Calculated properties

Formula  System  Functional  Remark  Result
wurtzite-type GaN(0001) capacitor with Hf-terminated HfN(111) electrodes at zero bias  8-cation-layer monodomain film, rock-salt HfN electrodes strained to match it  r2SCAN+rVV10  not checked against measurements; an interface reacted; a band edge is near the Fermi level in r2SCAN+rVV10, so carriers may spill into the film  out-of-plane electric field E_film (negative if opposed to the polarization P) -6.9 MV/cm
cubic In2O3  substitutional Sc on the In site, charge +1, spin 1/2, on the In site with 6 O at a mean 2.19 Å, about C1 symmetry, nucleus: Sc with 6 O at 2.06 to 2.21 Å, part of the defect, 2.19 Å from the atom with the most spin  r2SCAN on HSE06 geometries  not checked against measurements  scandium-45 quadrupole coupling constant (QCC) -20.2 MHz
a-In-Zn-O (In:Zn = 1:1) containing an O_i defect  at a site where it rests at charge 0 as a peroxide ion, with O bonded to Zn at 1.94 Å, In at 2.22 Å, Zn at 2.38 Å, and O bonded to Zn at 1.95 Å, In at 2.28 Å, Zn at 2.47 Å  r2SCAN  a learned potential made the glass; not checked against measurements, and a related check on crystals missed; a single hole may be bound too weakly; one site in one model  (0/-) defect level below the bottom of the conduction band 0.36 eV; (-/2-) defect level below the bottom of the conduction band 0.41 eV; (0/-) defect level above the top of the valence band 0.53 eV; (-/2-) defect level above the top of the valence band 0.48 eV
gas-phase reaction Al(CH3CH(CH2)CH3)2(N(CH3)2) → Al(CH3CH(CH2)CH2)(CH3CH(CH2)CH3) + HN(CH3)2  -  RPBE//PBE0-D3(BJ)  not checked against measurements  molar reaction enthalpy at 298 K 147.8 kJ mol⁻¹
clean NiAl(110) with adsorbed WF6  1.08 intact molecules per nm²  r2SCAN+rVV10  partly dissociated, with a bond stretched by over 18%; at best metastable, as a reacted form is lower in r2SCAN+rVV10  deformation energy of the substrate 0.54 eV; adsorbate deformation energy 6.17 eV; interaction energy of the strained adsorbate and surface in the distortion/interaction analysis -8.49 eV; non-local van der Waals contribution to the adsorption energy -0.47 eV
surface reaction CH3CH(CH2)CH3_ads → CH3C(CH2)CH3_ads + H_ads on CoAl(110), Al/Co termination  -  harmonic transition-state theory on r2SCAN+rVV10//rev-vdW-DF2  the same calculation in rev-vdW-DF2 missed its lab check on barriers; the slab's lower magnetic state isn't used  log₁₀ of the forward rate constant kf (s⁻¹) at 200 °C 11.6; log₁₀ of the forward rate constant kf (s⁻¹) at 300 °C 11.7; log₁₀ of the forward rate constant kf (s⁻¹) at 400 °C 11.7; log10 of the reverse reaction rate per site in s⁻¹ at unit coverages and 300 °C 5.2
pair of neutral Li and Br atoms in vacuum  collision: head-on, energy: CM frame, electronic state: lowest found  scalar-relativistic r2SCAN  not checked against measurements  turning-point distance for a collision energy of 1000 eV 0.2849 angstrom; turning-point distance for a collision energy of 3000 eV 0.1678 angstrom
ligand redistribution RhCl3(g) + BH3(g) → RhHCl2(g) + BH2Cl(g)  -  ωB97M-V//ωB97X-D3(BJ)  not checked against measurements; a ground state's spin is unsure; part of the path wasn't followed, so the barrier may be higher  TS enthalpy at 298 K relative to separated reactants (singlet pathway, step 2 of 2) -128.4 kJ mol⁻¹
a-InZnO (In:Zn = 5:1)  O atom (bonded to 4 In; 2.95 Å from the defect) at interstitial H (charge +1; as a hydroxyl; nearest metals In at 2.6 Å, In at 2.7 Å, In at 2.9 Å, In at 3.0 Å and In at 3.2 Å)  r2SCAN  not checked against measurements; a learned potential made the glass; without the cell's charged background, about 0.2 eV higher per unit of positive charge; with the core hole its sign may differ  O 1s binding energy shift without final-state effects, relative to the O average in the defect-free film -0.04 eV; initial-state chemical shift of the O 1s XPS binding energy from the same atom's defect-free value 0.14 eV
amorphous SiO2 with 4.1 OH per 100 Å² of surface  reaction O-[C4H12NSi]* + Hf(OtBu)4 → O-Hf(OtBu)3* + [C4H12NSi]OtBu (Hf(OtBu)4 = tetrakis(tert-butoxo)hafnium) at a full inhibitor layer of bis(dimethylamino)dimethylsilane (bound by SiMe2(NMe2)2 + H* → SiC4H12N* + C2H7N; 2.1 per nm²), less one molecule per cell,, in-plane cell area 1.45 nm², pressure of the gas 10 Pa  transition-state theory on rev-vdW-DF2//r2SCAN+rVV10  not checked against measurements; crowded by its periodic images; from a constrained structure, not a true saddle; one patch of a glass that a learned potential made; the reference layer relaxed to a lower form; the slab has a lower form; with estimated vibrations  log10 of the net rate per site in s⁻¹ at 150 °C, ignoring competing reactions -19.8; log10 of the net rate per site in s⁻¹ at 250 °C, ignoring competing reactions -17.1; log10 of the net rate per site in s⁻¹ at 350 °C, ignoring competing reactions -15.2
HfO2/SiO2 on Si(001)  O vacancy (charge 0; 1.3 Å into the amorphous SiO2 from the Si/SiO2 interface at the channel's lower face; nearest its centre are Si at 1.5 Å, Si at 1.5 Å and O at 2.5 Å) in a stack  PBEsol on HSE06 geometries  atoms' shifts narrowly missed their lab check; one small model of the interface  defect-induced initial-state Si 2p binding-energy shift for one atom 1.5 Å from the defect center (lower-valued of 2 site types at that distance) -0.14 eV; initial-state Si 2p core-electron binding energy shift (ΔCEBE) induced by the defect on one atom lying 1.5 Å from its centre, the higher in value of 2 classes at that radius -0.03 eV; defect-induced initial-state O 1s CLS of a single atom at 2.5 Å from the centre of the defect 0.05 eV; mean defect-induced chemical shift of the oxygen 1s binding energy (initial state, 2 atoms at 2.6 Å from the defect centre) -0.01 eV; defect-induced initial-state O 1s CLS of a single atom at 2.7 Å from the centre of the defect -0.08 eV; mean defect-induced chemical shift of the oxygen 1s binding energy (initial state, 2 atoms at 3.3 Å from the defect centre) 0.05 eV
a free-standing (101) film of 3 cation layers cut from tetragonal (P42/nmc) HfO2  indexed on a 3.6 × 3.6 × 5.2 Å cell, in-plane lattice relaxed, with areas as cut, bare  r2SCAN+rVV10  not checked against measurements; the film left that phase as it relaxed, and what it became depends on the search; the k-mesh can miss a band edge  ionisation energy I (mean of top and bottom faces) 7.65 eV; electron affinity χ (two-surface average) 2.82 eV; theoretical energy band gap (counting any surface states) 4.83 eV
amorphous In-Ga-Zn oxide (In:Ga:Zn = 5:1:6)  In atom (bonded to 6 O; 2.65 Å from the defect) at interstitial H (charge -1; as H on metal; nearest metals Zn at 1.7 Å, Zn at 1.8 Å, In at 2.6 Å, In at 2.9 Å and Ga at 3.0 Å)  r2SCAN  not checked against measurements; a learned potential made the glass; usually not the lowest form at this charge; without the cell's charged background, about 0.2 eV higher per unit of positive charge; with the core hole its sign may differ  In 1s binding energy shift without final-state effects, relative to the In average in the defect-free film 0.05 eV; initial-state chemical shift of the In 1s XPS binding energy from the same atom's defect-free value 0.18 eV
step BCl* + H* → HCl* + B* on the (111) facet of Rh  -  RPBE//rev-vdW-DF2  not checked against measurements  reaction energy relative to isolated adsorbed species, without coadsorbate interactions 1.89 eV
ZnO(0001) (wurtzite, hydroxylated, 5.6 bridging OH/nm²)  surface Zn atom (bonded to 3 O, and to O of the adsorbate; 1.4 Å below the adsorbate-free surface's top heavy atom; one of 2 alike) beside reacted acetylacetone (enol) (split into C5H7O2 (on Zn) and H (on O)), surface coverage 0.92 nm⁻²  r2SCAN on r2SCAN+rVV10 geometries  the slab has an unscreened polarization field; other products may be lower  Bader effective charge of zinc in the ground state 1.30 e; Bader atomic charge q(Zn) in the core-hole final state, hole charge counted 1.90 e; max–min spread in initial-state Zn 2p3/2 chemical shifts among like atoms 0.19 eV
SiH2Cl2/H(1 ML, fcc)/Ru(0001)  0.99 intact molecules per nm²  r2SCAN+rVV10  -  minimum non-bonding separation of adsorbate Cl from surface Ru 3.90 angstrom; largest change in Si-Cl bond length on adsorption 0.003 angstrom; largest change in Si-H bond length on adsorption 0.002 angstrom